DFT results

NiAs-type MgTe by DFT (r2SCAN) -> mass per unit volume 4.79 g/cm³, cohesive energy 2.99 eV atom⁻¹; vs measured: MgTe (phase not stated): cohesive energy 571 kJ/mol (heats of formation); MgTe (wurtzite, P63mc): density 3.85 g/cm³
Mn13Pd7Ga intermetallic [Imm2, #44] by DFT (r2SCAN) -> K_0 116 GPa
CaPbSnGeTe4 [Pmmm] by r²SCAN+rVV10 -> formation energy -0.63 eV atom⁻¹
Cu2SiO4 [P4/nmm, #129] by r²SCAN+U -> volume 11.8 Å³ per atom
NiBiO2F [Cm, #8] by r²SCAN+rVV10 -> site magnetic moment (max.) 1.60 μ_B, volume magnetization μ_0M 0.00 T, E(lowest non-FM order) − E(FM) -95 meV per magnetic atom
K2Nb3Br9 [C2/m] by HSEsol -> calculated VBM–CBM gap 1.58 eV
CuSiO [P1, #1] by DFT (r2SCAN) -> formation energy -1.46 eV atom⁻¹
Sn2MoO7 (tin molybdenum oxide) [P1, #1] by r²SCAN+rVV10 -> mass per unit volume 6.15 g/cm³, decomposition energy ΔE_d (compound minus competing phases) 20 meV per atom, cohesive energy 5.28 eV atom⁻¹
CaFe6O10 (calcium iron oxide) [P-1, #2] by r²SCAN+U -> rigidity modulus 54 GPa, Young's modulus 144 GPa
IrWO5 (iridium tungsten oxide) [P2_1/c, #14] by r²SCAN+rVV10 -> mass per unit volume 9.77 g/cm³, decomposition energy ΔE_d (compound minus competing phases) 95 meV per atom, cohesive energy 5.98 eV atom⁻¹, total DOS at the Fermi energy 0.16 per eV per atom
Na3VH6 (sodium vanadium hydride) [P2_1/c, #14] by r²SCAN+rVV10 (remark: the magnetic order is undecided) -> net spin moment 0.20 μ_B/atom
SnPdFeGeS4 [P2_1/c, #14], treated as non-magnetic by r²SCAN+rVV10 -> calculated VBM–CBM gap 0.30 eV